rev-vdW-DF2 predicts that the band of the bend of CH bonded to two C and Hf (mixed with the C-C stretch of CH bonded to two C and Hf; the 4th highest in wavenumber of 6 such; 2 modes per cell) at the reacting site before the step O-H* + (O)2Hf(C5H5)(NMe2)* → (O)3Hf(C5H5)* + HNMe2 (earlier: HfCp(NMe2)3 binds at O-H and loses NMe2 as HNMe2, then the grafted group loses NMe2 as HNMe2 to another O-H) on amorphous SiO2 with 4.1 OH per nm² (1.5 nm² cell) (remark: such values missed their lab check in r2SCAN+rVV10; one small patch, and a learned potential made the glass) has a harmonic freq. (intensity-weighted avg.) of 1005 cm-1.